{"compound": "Sr₄SSe₃", "space_group": "Cmmm", "method": "r2SCAN", "remark": "without LO-TO splitting", "ω_max(Γ) [cm⁻¹]": 197}
{"compound": "CdSn₂Se₂Te", "space_group": "P3m1", "system": "(0001)-plane biaxial strain: +3%, cell clamped out of plane", "method": "r2SCAN", "remark": "without LO-TO splitting", "ω_max(Γ) [cm⁻¹]": 142}
{"compound": "CsOsF₆", "space_group": "R3̄", "method": "PBEsol", "remark": "without LO-TO splitting", "ω_max(Γ) [cm⁻¹]": 663}
{"compound": "Be₂Zn₃S₄Te", "space_group": "R3m", "method": "PET-OMAD-S (machine-learned potential)", "remark": "without LO-TO splitting", "ω_max(Γ) [cm⁻¹]": 613}